Mg$_4$Se$_3$O$_5$ (R3)
functional: DFT (LDA)
electron effective mass m*: 1.12 m0

BeHg$_5$Se$_2$Te$_4$ (P3m1)
functional: MACE-MPA-0 (machine-learned potential)
formation energy: -0.18 eV atom⁻¹

blue gold (In$_2$Au), uniaxial strain ε = -1.6% along [111]
functional: DFT (r2SCAN)
minimum optical phonon frequency ω$_{min}$ at the Γ point (imaginary modes negative): 115.4 cm⁻¹

FeTaO4 (I-4m2), -3.6% biaxial strain in the (001) plane, other dimensions held
functional: r²SCAN0
maximum atom-resolved spin moment: 4.214 μB
experiment: unstrained FeTaO4 (P42/mnm): ordered moment 2.96 μB (for Fe, 77 K)

tin platinum sulfide Sn$_2$PtS$_6$ (P$\bar{3}$m1)
functional: rVV10
calculated minimum vertical band gap: 1.362 eV

TaRh intermetallic (Pmma)
functional: DFT-PBEsol
remark: without LO-TO splitting
highest-frequency Γ mode without LO–TO splitting: 201 cm⁻¹

TaAg$_2$Cu$_3$ intermetallic (P4mm)
functional: MACE-MPA-0 (machine-learned potential)
volume per atom: 15.0 Å^3/atom

ZnCd3Te3Se (R3m)
functional: DFT (LDA)
hole conductivity effective mass (directional harmonic mean): 0.139 m0

indium bismuth selenide In$_2$BiSe (R$\bar{3}$m)
functional: PET-MAD-S 1.6 (machine-learned potential)
formation energy: -0.23 eV atom⁻¹

ruthenia (P4$_2$/mnm)
functional: WC
mean density of states in a window of roughly ±0.2 eV centred on E$_F$: 0.571 states/eV per atom

SnPbSSe (R3m), uniaxial strain ε = -0.8% along [1$\bar{1}$00]
functional: r²SCAN+rVV10
volume per atom: 26.5 Å^3/atom

TiAg$_5$ intermetallic (P4/mmm)
functional: DFT-PBEsol
volume per atom: 16.6 Å^3/atom

HfV$_2$Al$_4$ intermetallic (I4/mmm)
functional: DFT-PBEsol
volume per atom: 15.4 Å^3/atom

Ti$_2$TaCu intermetallic (P4/mmm)
functional: DFT-PBEsol
volume per atom: 15.5 Å^3/atom

In$_2$B$_2$PSb$_3$ (P3m1)
functional: optB88-vdW
calculated bandgap: 0.00 eV

Al4O4I3Br (Cm)
functional: DFT (LDA)
remark: doubtful: it includes the strain energy of another functional's geometry
formation energy: -2.25 eV atom⁻¹

ZrPdSn intermetallic (F$\bar{4}$3m)
functional: PET-MAD-S 1.6 (machine-learned potential)
remark: without LO-TO splitting
highest-frequency Γ mode without LO–TO splitting: 200 cm⁻¹

InGa7P8 (R3m)
functional: DFT (r2SCAN)
a-axis lattice constant: 3.892 angstrom
c-axis lattice parameter: 76.49 angstrom
mass density: 4.222 g/cm^3
nearest-neighbor distance averaged over all atoms: 2.367 angstrom

cobalt nickel silicide CoNiSi$_2$ (Pmc2$_1$)
functional: DFT-PBEsol
calculated bandgap: 0.00 eV

WC-type niobium(III) nitride, uniaxial strain ε = -1% along [11$\bar{2}$0]
functional: DFT-PBEsol
mean density of states in a window of roughly ±0.2 eV centred on E$_F$: 0.120 states/eV per atom
E(ε) − E(0): 1.869 meV atom⁻¹
uniaxial normal stress (compression negative): -5.439 GPa

CuPb$_2$O$_2$F$_2$ (I4/mmm), lattice fixed to that of Ba$_2$CuO$_2$F$_2$
functional: SevenNet-l3i5 (machine-learned potential)
minimum optical phonon frequency ω$_{min}$ at the Γ point (imaginary modes negative): -86.29 cm⁻¹

tantalum aluminum gallium germanide Ta$_8$AlGaGe$_2$ (P422)
functional: HISS+SOC
calculated bandgap: 0.00 eV

SrSF (C2/m)
functional: DFT (r2SCAN)
volume per atom: 19.6 Å^3/atom

La$_2$PdIrMg$_4$ intermetallic (Amm2), lattice fixed to that of La$_2$PdIrIn$_4$
functional: PET-OMAD-S (machine-learned potential)
minimum optical phonon frequency ω$_{min}$ at the Γ point (imaginary modes negative): -121.4 cm⁻¹